The (B_Ga–Be_Ga) defect complex in GaN (gallium nitride) (charge 0, spin 1/2, about Cs symmetry, nucleus: Ga with 4 N at 1.95 Å, 4.5 Å from the atom with the most spin, mean of 2 alike) was studied in DD-PBE0 on HSE06 geometries (remark: the isotropic part lacks core polarization), where its isotropic ⁶⁹Ga hyperfine coupling a equals -4.82 MHz and its axial ⁶⁹Ga hyperfine coupling b (A∥ = a + 2b) equals 0.48 MHz.
O_i near the SiO2/4H-SiC(1-100) interface (0.1 Å from interface 2 in a-SiO2, bonded to 3 Si for q = +2 and to 2 Si for q = -2) was studied in r2SCAN meta-GGA (remark: one site in one model; includes a wider rearrangement of the stack; its rebonding leaves an atom further out short of a bond; the defect moves or rebonds away from this site; the same calculation in HSE06 missed its lab check), where its effective correlation energy U (charge 0) equals 1.77 eV.
Within r²SCAN+rVV10//rev-vdW-DF2, HCl* → Cl* + H* on Si-terminated IrSi(011) (b < a < c setting) with 12.7 F/nm² preadsorbed (slab area 1.57 × 10⁻¹⁴ cm² per cell) (remark: the same calculation in rev-vdW-DF2 missed its lab check on clean surfaces' barriers; the surface itself rearranges; the layer rearranges into a lower form than its reference; the layer has a lower arrangement that the search missed; counts from the reactant's rearranged layer; the search may have missed a lower arrangement of the layer; may include a further rebuilding of the surface; the layer is metastable; only an estimate, as no saddle converged; the top lies below the separated reactants or products) is found to have an activation barrier from the adsorbed reactant of -0.39 eV.
Within harmonic transition-state theory on RPBE//rev-vdW-DF2, the surface dissociation step CH3N* + * → CH3* + N* on Si/Ti-terminated Ti5Si3(0001) (remark: the program warned about an electronic state; an adsorbed atom has sunk below the surface) is found to have a log10 of the backward rate constant in s⁻¹ (300 °C, per site at unit coverages) of -19.4.
out-diffusion of nitrogen at the (100) face of molybdenum (1.3 × 10¹⁴ N atoms/cm², migration from the most favorable site 2.15–4.3 Å deep to the most favorable one no deeper than 2.15 Å) was studied in r²SCAN+rVV10 on rescaled rev-vdW-DF2 geometries (remark: the same calculation in rev-vdW-DF2 missed its lab check), where its overall barrier (without zero-point energy) equals 1.06 eV.
The etch step (*C)2(*CH)CH + HF(g) → (*C)(*CH)CHF + *CH (HF breaking the C-C back bond) on diamond(100)-(2×1), with one H on each dimer atom (simulation box with 1.01 nm² in-plane area) was studied in r²SCAN+rVV10, where its zero-point correction to the activation barrier (from the adsorbed state) equals 0.06 eV, its zero-point correction to the transition-state energy (relative to the separated reactants) equals 0.07 eV, its zero-point correction to the adsorption energy before reaction equals 0.01 eV and its zero-point correction to the reaction energy (from the separated reactants to the product) equals 0.21 eV.
The (La_Zr–Ta_Hf) defect complex in ordered Hf0.5Zr0.5O2 (space group Pc) (polar orthorhombic phase, Hf and Zr in alternate (001) planes, charge +1, spin 1/2, about C1 symmetry, nucleus: O with 1 O at 2.07 Å, 2 Hf at 2.20 to 2.33 Å and 2 Zr at 2.22 to 2.27 Å, 2.07 Å from the atom with the most spin) was studied in HSE06 hybrid DFT (remark: a lower, rearranged state exists), where its principal ¹⁷O hyperfine value (smallest in size) equals -6.53 MHz, its principal ¹⁷O hyperfine value (middle in size) equals -6.96 MHz, its principal ¹⁷O hyperfine value (largest in size) equals -204 MHz and its core-polarization part of the isotropic ¹⁷O hyperfine coupling equals 56.3 MHz.
The (La_Hf–Zr_Hf) defect complex in monoclinic hafnium oxide (space group P2_1/c) (charge +2, spin 3/2, about C1 symmetry, nucleus: La with 7 O at 2.34 to 2.42 Å, part of the defect, 4.31 Å from the atom with the most spin) was studied in r²SCAN on HSE06 geometries (remark: the isotropic part lacks core polarization), where its isotropic ¹³⁹La hyperfine coupling a equals 79.1 MHz and its axial ¹³⁹La hyperfine coupling b (A∥ = a + 2b) equals -11.0 MHz.
Within RPBE//r²SCAN+rVV10, the ligand transfer F* + HBr → Br* + HF, which hands Br to a top Zr atom (originally bonded to 6 F) on ZrF4(100) in the β phase (periodic surface cell, 1.54 nm² in area) (remark: r2SCAN+rVV10 missed its lab check on barriers; a barrierless path may exist) is found to have an activation barrier (from the adsorbed state) of 0.31 eV, a transition-state energy (relative to the separated reactants) of 0.57 eV and a reverse barrier (from the adsorbed products) of 0.11 eV.
a nearest-neighbor Cl_Se–Cl_Se pair on opposite sides of a free-standing 2H-WSe2 monolayer was studied in HSE06 hybrid DFT (remark: not checked against measurements), where its formation energy when neutral (from Cl2 gas and solid Se) equals 2.50 eV.
The reaction GeCl2(g) + H* → GeHCl2* (insertion in a surface bond) at a surface Sn atom next to Ge on H-passivated Ge(001)-(2×1) (slab model with a 2.56 nm² lateral cell) was studied in RPBE//r²SCAN+rVV10 (remark: not checked against measurements), where its activation barrier (from the adsorbed state) equals 0.78 eV, its transition-state energy (relative to the separated reactants) equals 0.88 eV, its reverse barrier equals 1.26 eV and its overall barrier (largest rise from any state to a later one) equals 0.88 eV.
amorphous Ga2O3 (sample 8, generated by quenching, no defect introduced) was studied in HSE06 ΔSCF on r²SCAN geometries (remark: such values missed their lab check; a learned potential made the glass), where its change in the mean binding-energy difference O 1s less Ga 2p (relative to crystalline β-Ga2O3) equals -0.12 eV.
A C atom (in CH3AlCl; bonded to 3 H and Al) of reacted AlMe2Cl (split into CH3AlCl (on O) and C2H6 (with CH3 from the slab, with no bond to the surface)) on α-cristobalite SiO2(101) slab carrying 4.9 OCH3 per nm² of surface (adsorbed at an areal density of 0.61/nm²) was studied in HSE06 ΔSCF on r²SCAN+rVV10 geometries (remark: its lab check passed, but had no case like this; other products may be lower), where its core-level C 1s binding energy (from the vacuum level of the adsorbate-free surface, calibrated to one measured line) equals 288.02 eV.
One impact of a neutral 50 eV Ar atom on F-exchanged β-Si3N4(0001) (6.0 NH2 and 6.0 NH per nm², 4.0 NH2→F exchanges per nm²) (incident along the normal, aimed at a point 0.1 Å from the highest Si atom, on a line that passes 0.54 Å from H 0.8 Å above the top and 0.95 Å from N at the top, slab at 0 K) was studied in r²SCAN molecular dynamics (remark: not checked against measurements; one trajectory, not a mean), where its kinetic energy of the reflected Ar equals 3.03 eV, its share of its energy that the reflected Ar keeps equals 6.1 %, its kinetic energy of the H2 ejected from the front equals 1.33 eV, its exit angle of the H2 ejected from the front (from the normal) equals 36 degrees, its rotational and vibrational kinetic energy of the H2 ejected from the front (as it comes clear) equals 0.82 eV and its exit angle of the reflected Ar (from the normal) equals 31 degrees.
yttrium and phosphorus co-doped HfO2, monoclinic P21/c polymorph, 6.25% and 6.25% of cation sites respectively (zero pressure, one Hf28Y2P2O64 SQS) was studied in DFT (PBEsol) (remark: not checked against measurements), where its energy relative to the polar Pca21 phase equals -59.9 meV per formula unit.
Within LAK on r²SCAN geometries, an O atom (bonded to 1 In, 1 Ga and 1 Zn; 3.79 Å from the defect) at interstitial H (charge -1; as a hydroxyl; nearest metals Ga at 2.4 Å, Ga at 2.4 Å, Zn at 2.6 Å, Ga at 3.2 Å and Ga at 3.3 Å) in a-InGaZnO4 (cooling rate 3 K/ps) (remark: such values missed their lab check; a learned potential made the glass; it may ionize in a larger cell; metals trap two of the electrons, and in HSE06 such forms are almost never as stable as charge +1) is found to have a quadrupole coupling C_Q of ¹⁷O of 4.65 MHz.
Within r²SCAN on r²SCAN+rVV10 geometries, a surface Ru atom (bonded to 9 Ru, and to O of the adsorbate; 1.2 Å below the adsorbate-free surface's top heavy atom) beside intact adsorbed (3-aminopropyl)triethoxysilane on Ru(0001) slab with an ordered (2×2) overlayer of O adatoms in threefold hcp positions (¼ monolayer) (adsorbed at an areal density of 0.57/nm²) is found to have a Bader charge of Ru (ground state) of 0.10 e and a Bader charge of Ru (with the core hole, counting its charge) of -0.18 e.
Within r2SCAN meta-GGA, an O atom (bonded to 3 Ga; 3.06 Å from the defect) at interstitial H (charge -1; as a hydroxyl; nearest metals Ga at 2.5 Å, In at 2.7 Å, Ga at 2.8 Å, Ga at 3.0 Å and In at 3.1 Å) in amorphous In-Ga mixed oxide with a molar In-to-Ga ratio of 1:2 (remark: such values missed their lab check; a learned potential made the glass; metals trap two of the electrons, and in HSE06 such forms are almost never as stable as charge +1) is found to have a quadrupole coupling C_Q of ¹⁷O of 5.48 MHz and a field-gradient asymmetry η of 0.37.
Within PBEsol on HSE06 geometries, the (Al_Mg–H_i) defect complex in MgO (magnesium oxide) (charge +1, spin 1/2, about Cs symmetry, nucleus: O with 1 H at 1.91 Å and 6 Mg at 2.06 to 2.18 Å, 1.91 Å from the atom with the most spin, mean of 2 alike) (remark: this charge is never the stable one) is found to have an isotropic ¹⁷O hyperfine coupling a of -84.0 MHz, an axial ¹⁷O hyperfine coupling b (A∥ = a + 2b) of -20.5 MHz, a quadrupole coupling eQVzz/h of ¹⁷O of -0.69 MHz and a net spin on the atom (in its Voronoi cell) of 0.128 electrons.
A C atom (in C6H18N3Ti; bonded to 3 H and N; C-N 1.44 Å; one of 5 alike) of the adsorbed product of the step Ti(NMe2)4 → Ti(NMe2)3* + NMe2* on pristine p(2×2)-reconstructed Si(100) with buckled dimers (adsorbed at an areal density of 0.85/nm²) was studied in r²SCAN ΔSCF on r²SCAN+rVV10 geometries (remark: not checked against measurements; the product may have lower forms), where its core-level C 1s binding-energy shift (relative to C bonded to 3 H and N in gaseous Ti(NMe2)4, a mean over 8 such atoms) equals 0.23 eV, its initial-state part of the C 1s shift (relative to C bonded to 3 H and N in gaseous Ti(NMe2)4, a mean over 8 such atoms) equals 1.84 eV and its final-state (screening) part of the C 1s shift (relative to C bonded to 3 H and N in gaseous Ti(NMe2)4, a mean over 8 such atoms) equals -1.61 eV.
A C atom (bonded to 3 H and Al) of intact adsorbed AlMe2Cl on adsorbate-free Co (0001) facet (adsorbed at an areal density of 1.19/nm²) was studied in r²SCAN ΔSCF on r²SCAN+rVV10 geometries (remark: not checked against measurements; partly dissociated, with a bond stretched by over 18%; at best metastable, as a reacted form is lower; the hole is probably overscreened in this small cell), where its core-level C 1s binding-energy shift (relative to C bonded to 3 H and Al in gaseous AlMe2Cl, after adding the adsorbate-free surface's work function) equals -1.36 eV and its final-state (screening) part of the C 1s shift (relative to C bonded to 3 H and Al in gaseous AlMe2Cl, after adding the adsorbate-free surface's work function) equals -1.91 eV.
Within RPBE//rev-vdW-DF2, the reaction IrCl3* + Zn* → IrCl2* + ZnCl* on Ir(111) precovered with 15.5 Zn per nm² (slab area 1.03 × 10⁻¹⁴ cm² per cell) (remark: it may split as it lands; the path may rise further; the barrier may be too low, as DFT didn't follow the whole path; only an estimate, as no saddle converged; the top lies below the separated reactants or products) is found to have an activation barrier from the separately adsorbed reactants of -0.73 eV.
The (C_N–C_N) defect complex in AlN (aluminum nitride) (q = 0) was studied in r2SCAN meta-GGA (remark: such values missed their lab check, which had only other elements), where its initial-state Al 2p binding-energy shift from the perfect crystal (one atom 1.5 Å from the defect's centre) equals -0.24 eV, its initial-state Al 2p binding-energy shift from the perfect crystal (one atom 2.0 Å from the defect's centre) equals -0.33 eV, its initial-state Al 2p binding-energy shift from the perfect crystal (mean over 2 atoms 2.5 Å from the defect's centre) equals -0.36 eV, its initial-state Al 2p binding-energy shift from the perfect crystal (mean over 2 atoms 2.9 Å from the defect's centre) equals -0.03 eV and its initial-state Al 2p binding-energy shift from the perfect crystal (one atom 3.3 Å from the defect's centre) equals 0.54 eV.
Within TASK on r²SCAN+rVV10 geometries, hexagonal 2H-MoTe2 (P63/mmc) with Te sites 1% occupied by Se (2.6×10²⁰ dopants/cm³) (layered bulk, periodic dopants (q = 0), undoped r2SCAN+rVV10 cell, w/o SOC) (remark: the same calculation in HSE06 missed its lab check) is found to have a calculated change in the band gap on doping (between the host-like band edges) of 0.002 eV.